We ran HSE06 on Hf4Fe (space group I4/m, tetragonal) (at 6 GPa) and found that its volume per atom is 19 Å³/atom.